Calculated properties

According to GFN1-xTB (tight binding), SnPbSi$_{2}$Ge$_{4}$ (space group Cm) has a bulk modulus K of 66 GPa. According to r2SCAN+D3(BJ), As substituting for Sn (site 4 of 6) in SiSn (space group P3m1) (1 in 18) (remark: doubtful: it includes the strain energy of another functional's geometry) has a substitution energy E$_{sub}$ of 0.5 eV. According to PET-OMat-S (machine-learned potential), W$_{2}$MoSi$_{6}$ (space group Fmmm) has a bulk modulus K of 211 GPa. According to AM05, a (001) film of TiSi (about 10 Å thick, with Pt for the outermost Si) has a near-Fermi-level density of states (DOS, window half-width ≈ 0.2 eV) of 0.936 states/eV per atom, a DOS spin polarization near E$_{F}$ of 1.91 % and a largest local magnetic moment (spin contribution) of 0.335 Bohr magnetons. According to r2SCAN, a (001) slab of C54 titanium disilicide (space group Fddd) (10.7 Å thick layer) has a WF of 3.7 eV. Experiment gives TiSi2 (Fddd) a work function of 4 eV (approximate mid-value of reported values). At the revPBE level, a (110) slab of NiCuSi (space group F-43m) (5.7 Å thick layer) shows a WF of 4.2 eV. According to PW91, the point defect Te$_{\mathrm{Cl}}$ in CsRbCl$_{2}$ (space group P4/mmm) (substituted fraction x = 1/16) has a net spin magnetization integrated over the cell of 1 Bohr magnetons and a largest local magnetic moment (spin contribution) of 0.752 Bohr magnetons. At the HSE06@PBE level, the neutral point defect Mg$_{\mathrm{Cd}}$ in MgCdTe$_{2}$ (space group P3m1) (supercell of 36 atoms) shows a theoretical largest eigenvalue gap in the neighborhood of the Fermi level of 2.400 eV and a theoretical ε(lowest unoccupied) − ε(highest occupied) of 2.400 eV. According to rev-vdW-DF2, a film with its surfaces parallel to the (001) planes of Rb$_{2}$CaH$_{4}$ (thickness ~15 Å, F replacing the outermost H atoms) has a CBM depth below vacuum of 1.0 eV. At the LDA level, MgCdTeS (space group Cm) (remark: doubtful: it includes the strain energy of another functional's geometry) shows a formation energy per atom of -0.8 eV atom⁻¹. At the r2SCAN+rVV10 level, the neutral point defect v$_{\mathrm{Te}}$ (site 5 of 5) in W$_{2}$Mo$_{2}$Te$_{5}$SSe$_{2}$ (space group Cm) (supercell of 24 atoms) shows an average nearest-neighbor outward relaxation at the defect site of -0.113 Å and a largest displacement magnitude among host-lattice atoms of 0.167 Å. According to PBE, HfPt2Se6 (space group C2/m) (remark: doubtful: the gap is so narrow that the bands may be inverted) has a hole eff. mass (directional harmonic avg.) of 0.378 mₑ. According to PBE+D3(BJ), a two-dimensional crystal of alpha-silver difluoride (1L) has a cleavage energy of 0.5 J m⁻². According to LAK, the (001) surface of NiWO4 (space group P2/c) (5.0 Å film) has a magnetic moment of 0.3 μB/atom. At the HSE06@PBE level, a (110) slab of rutile stannic oxide (10.1 Å thick layer) shows a CBM depth below vacuum of 6.3 eV. When SnO2 (P42/mnm) is measured, the electron affinity is 4.8 eV. At the PBE level, lithium bismuthate (space group R-3) shows an effective mass of electrons of 0.36 mₑ.